Calculated properties

amorphous 3:2:1 indium-gallium-zinc oxide, O atom (bonded to 2 In, 1 Ga and 1 Zn at 1.90 to 2.31 Å), quenched structure 8, no defects / DFT (r2SCAN) (remark: such values missed their lab check; a learned potential made the glass; the sign means little, as η is near 1) / oxygen-17 quadrupolar coupling C_Q -2.00 MHz / electric-field-gradient (EFG) asymmetry η 0.93
amorphous Ga-Zn oxide (Ga:Zn = 2:1), O atom (of a hydroxyl; neighbours Ga at 1.87 Å (which has 4 O), Ga at 2.03 Å (5 O); H at 0.971 Å; 0.97 Å from the defect) at interstitial H (charge -1; as a hydroxyl; nearest metals Ga at 2.4 Å, Ga at 2.6 Å, Ga at 2.8 Å, Ga at 2.9 Å and Ga at 3.1 Å) / HSE06 on r2SCAN geometries (remark: such values missed their lab check; a learned potential made the glass; metals trap two of the electrons) / oxygen-17 quadrupolar coupling C_Q -6.51 MHz / electric-field-gradient (EFG) asymmetry η 0.87